{"formula": "Sr8Rh3IrO16", "sg": "I-4", "case": "Mössbauer hyperfine parameters of 193Ir", "xc": "r²SCAN", "isomer shift against Ir metal (Ir) [mm/s]": -0.37}